unpassivated silicon (100) in the p(2×2) tilted-dimer structure, Cl atom (in Cl2Si; bonded to Si; one of 2 alike) of the adsorbed product of the step SiCl3* → SiCl2* + Cl* (earlier: Si2Cl6 dissociates at its bond to SiCl3; SiCl3 = trichlorosilyl), adsorbate coverage of 0.85 per nm²
functional: r2SCAN on r2SCAN+rVV10 geometries
remark: the product may have lower forms
Bader charge of Cl (ground state): -0.74 e
Bader charge of Cl (with the core hole, counting its charge): -0.01 e
adsorbate's gain of Bader electrons with the core hole (which overstates the charge transfer): 0.65
range of the initial-state Cl 2p3/2 shifts over the like atoms (highest less lowest): 0.17 eV

bare AlN(10-10), Cl atom (bonded to 2 Al of the surface) of reacted Si2Cl6 (split into Cl4Si2 (on Al and N) and 2 × Cl (on Al)), coverage 1.08 per nm²
functional: r2SCAN on r2SCAN+rVV10 geometries
remark: other products may be lower
Bader charge of Cl (ground state): -0.81 e
Bader charge of Cl (with the core hole, counting its charge): -0.08 e
adsorbate's gain of Bader electrons with the core hole (which overstates the charge transfer): 0.18

clean rutile TiO2(110), Cl atom (bonded to Ti of the surface) of the adsorbed product of the step TiCl4 → TiCl3* + Cl*, adsorbate coverage of 0.87 per nm²
functional: r2SCAN on r2SCAN+rVV10 geometries
remark: the product may have lower forms
Bader charge of Cl (ground state): -0.50 e
Bader charge of Cl (with the core hole, counting its charge): 0.11 e
adsorbate's gain of Bader electrons with the core hole (which overstates the charge transfer): 0.32

hafnium monocarbide (HfC) (Fm-3m), Cl bound to the C vacancy, Cl adjacent to 6 Hf
functional: DFT (r2SCAN)
Bader charge of Cl: -0.93 e
Bader volume of Cl: 16.3 Å³